Calculated properties

bare (0001) face of cobalt, tetrakis(dimethylamido)hafnium adsorbed on a full inhibitor layer of butanethiol (bound by BuSH → C4H9S* + ½ H2; 6.1 per nm²), less one molecule per cell,, lateral cell area: 1.47 nm²; r²SCAN+rVV10; minimum interatomic distance between H of the adsorbed molecule and C of the inhibitor layer: 2.69 Å; height of the precursor Hf atom above the topmost heavy atom of the undisturbed layer: 3.0 Å; net QTAIM (Bader) charge of the adsorbed species: 0.00 e
zinc blende boron nitride, carbon-for-nitrogen substitution, defect charge -1, concentration 1e20 cm⁻³, carrier-phonon scattering not included; PBEsol (partly with r²SCAN force constants) + T-matrix and Boltzmann transport (remark: the same calculation in r2SCAN missed its lab check on dopants that give free carriers; the defect's scattering is probably a little low); lattice thermal conductivity κL at room temperature for a boundary mean free path of 20 nm: 68.8 W m⁻¹ K⁻¹; lattice thermal conductivity κL at room temperature for a boundary mean free path of 100 nm: 221 W m⁻¹ K⁻¹; lattice thermal conductivity κL at room temperature for a boundary mean free path of 1000 nm: 553 W m⁻¹ K⁻¹
bare Pnma-NiSi(010) (shortest cell edge along b), surface Ni atom (bonded to 4 Si, and to C of the adsorbate; 0.2 Å above the adsorbate-free surface's top heavy atom) beside reacted Cr(CO)6 (split into C5CrO5 (on Ni and Si) and CO (on Ni)), θ = 0.89 nm⁻²; RPBE ΔSCF on r²SCAN+rVV10 geometries (remark: its lab check passed, but had no case like this; the thin slab distorts; the surface is metastable, as it has a lower form; other products may be lower); ΔBE(Ni 2p3/2) vs. the substrate peak: 0.01 eV
amorphous HfO₂/amorphous SiO₂ stack sandwiched between TiN(001) electrodes with 1.7 additional oxygen atoms/nm², O atom (bonded to 2 Hf at 1.97 to 2.01 Å and 1 Ti at 2.04 Å; 2.0 Å into the amorphous HfO2 from the electrode's outer plane) in a stack; LAK ΔSCF on r²SCAN geometries (remark: atoms' shifts narrowly missed their lab check; one small model of the interface; the oxide's binding energies are probably too high); EB(O 1s) relative to EF, calibrated to one measured peak: 530.86 eV
H/Si(001)-(2×1), reaction BCl3(g) + H* → BCl2* + HCl(g) (exchange with a surface group; the two bonds swap partners) at a surface Ge atom next to Si, 2.36 nm² slab cell; transition-state theory on HSE06-D3(BJ)//r²SCAN+rVV10 (remark: not checked against measurements); log10 k (s⁻¹) for barrier crossing from the adsorbed state, 800 °C: 6.2; log10 k (s⁻¹) for barrier crossing from the adsorbed state, 1000 °C: 7.2
isolated neutral Be–Sc atom pair, lowest state found, E(AB) − E(A) − E(B); scalar-relativistic ωB97M-V (remark: not checked against measurements); interaction energy at a separation of 0.3 Å: 865.5 eV; interaction energy at a separation of 0.35 Å: 598.4 eV; interaction energy at a separation of 0.4 Å: 428.4 eV; interaction energy at a separation of 0.45 Å: 317.5 eV; interaction energy at a separation of 0.5 Å: 243.0 eV; interaction energy at a separation of 0.6 Å: 151.4 eV
amorphous InGaZnO4 of low density (4.75 g/cm³), O atom (bonded to 3 Ga; 2.95 Å from the defect) at an O vacancy holding one H (charge -1; as H on metal; the missing O was bonded to 1 Ga and 2 Zn; nearest metals Ga at 1.8 Å, Zn at 2.3 Å, Zn at 2.7 Å, In at 3.1 Å and Ga at 3.8 Å); DFT (r2SCAN) (remark: such values missed their lab check; a learned potential made the glass; metals trap two of the electrons, and in HSE06 such forms are almost never as stable as charge +1); ¹⁷O QCC (C_Q): 5.40 MHz; EFG asymmetry parameter η: 0.73
monoclinic gallium oxide, beryllium-for-gallium substitution, 4i Wyckoff site, 4 O neighbours, mean distance 1.85 Å; DD-RSH-CAM (remark: the carriers may be the host's own; a charge may not be stable; the host's gap may be too wide; this method missed its lab check); trap level Et − Ev (2+/+): 1.59 eV; trap depth Ec − Et (2+/+): 4.16 eV; trap level Et − Ev (+/0): 1.93 eV; trap depth Ec − Et (+/0): 3.81 eV